Calculated properties

Calculations on a tetragonal yttrium scandium nitride YSc2N3(110) slab [I4/mmm, no. 139] (film thickness 4.6 Å) with PBEsol yield a γ_surf of 1.12 J m⁻².
Calculations on a zinc-blende BP(110) slab [F-43m, no. 216] (film thickness 16.0 Å) with PBEsol yield a γ_surf of 2.21 J m⁻².